## ferroelectric orthorhombic HfO₂, In_Hf, charge +1, spin 1, about C1 symmetry, nucleus: Hf with 7 O at 2.03 to 2.18 Å, 3.16 Å from the atom with the most spin
DFT-HSE06 results
remark: a lower, rearranged state exists; the electron may be partly the host's own; the isotropic part lacks core polarization
smallest-magnitude principal value of the ¹⁷⁷Hf hyperfine tensor: -13.5 MHz
¹⁷⁷Hf HFC principal value Aii (second largest in magnitude): -14.4 MHz
principal component of A(¹⁷⁷Hf) with the largest absolute value: -14.8 MHz